Computed values

LDA gives bilayer PtSe₂ in the antiparallel AbC CbA configuration (under a vertical pressure of 8 GPa, sites lettered from the bottom, anions in capitals) (remark: not checked against measurements) an energy (enthalpy) relative to AbC AcB stacking of 655.77 meV per unit cell and an interlayer spacing between the facing atomic planes of 3.075 Å.

optB86b-vdW gives bilayer HfS₂ in the antiparallel AbC CbA configuration (under a vertical pressure of 1 GPa, sites lettered from the bottom, anions in capitals) (remark: not checked against measurements; sensitive to the choice of valence shells) an energy (enthalpy) relative to AbC AcB stacking of 91.80 meV per unit cell and an interlayer spacing between the facing atomic planes of 3.344 Å.